{"formula": "Li3BO3", "sg": "P2_1/c, No. 14", "case": "electrons", "xc": "r²SCAN + SOC", "Seebeck coefficient at 300 K (doping 1e+21 per cm³) [μV/K]": -23}
{"formula": "AuCaP", "sg": "P6_3/mmc, No. 194", "case": "electrons", "xc": "HSE06 + SOC", "Seebeck coefficient at 300 K (doping 1e+18 per cm³) [μV/K]": -92, "Seebeck coefficient at 300 K (doping 1e+19 per cm³) [μV/K]": -108, "Seebeck coefficient at 300 K (doping 1e+20 per cm³) [μV/K]": -89, "Seebeck coefficient at 300 K (doping 1e+21 per cm³) [μV/K]": -54}
{"formula": "BiTeSe3", "sg": "P21/m", "case": "electrons", "xc": "HSE06 + SOC", "Seebeck coefficient at 300 K (doping 1e+18 per cm³) [μV/K]": 0, "Seebeck coefficient at 300 K (doping 1e+19 per cm³) [μV/K]": 0, "Seebeck coefficient at 300 K (doping 1e+20 per cm³) [μV/K]": 0, "Seebeck coefficient at 300 K (doping 1e+21 per cm³) [μV/K]": -3}
{"formula": "SrTeO4", "sg": "Pbcn, No. 60", "case": "electrons", "xc": "r²SCAN + SOC", "Seebeck coefficient at 300 K (doping 1e+21 per cm³) [μV/K]": -17}
{"formula": "SnHgBa", "sg": "P6_3/mmc, No. 194", "case": "holes", "xc": "r²SCAN + SOC", "remark": "The undoped crystal's own electrons and holes change the coefficient by 10 μV/K or more up to 10²⁰ per cm³ at 300 K, up to 10²⁰ at 600 K and up to 10²⁰ at 900 K, and the second set's often at heavier doping and lower temperature too. Those values, of which some even have their sign reversed, hang on the overlap, and on giving electrons and holes the same relaxation time. r2SCAN can close a real gap", "Seebeck coefficient at 300 K (doping 1e+18 per cm³) [μV/K]": 1}
{"formula": "ZrCaO3", "sg": "Cmcm, No. 63", "case": "holes", "xc": "HSE06 + SOC", "Seebeck coefficient at 300 K (doping 1e+18 per cm³) [μV/K]": 689, "Seebeck coefficient at 300 K (doping 1e+19 per cm³) [μV/K]": 492, "Seebeck coefficient at 300 K (doping 1e+20 per cm³) [μV/K]": 304, "Seebeck coefficient at 300 K (doping 1e+21 per cm³) [μV/K]": 160}
{"formula": "ZrGeTeSe3", "sg": "Cmc2_1, No. 36", "case": "holes", "xc": "r²SCAN + SOC", "remark": "The undoped crystal's own electrons and holes change the coefficient by 10 μV/K or more up to 10¹⁸ per cm³ at 600 K and up to 10¹⁹ at 900 K, and the second set's often at heavier doping and lower temperature too. Those values hang on the gap, and on giving electrons and holes the same relaxation time. r2SCAN usually makes a gap too narrow. HSE06 gives these bands a gap of 0.86 eV", "Seebeck coefficient at 300 K (doping 1e+21 per cm³) [μV/K]": 19}
{"formula": "Ba3Sr3Sb2N2", "sg": "P63/mmc", "case": "holes", "xc": "HSE06 + SOC", "Seebeck coefficient at 300 K (doping 1e+21 per cm³) [μV/K]": 29}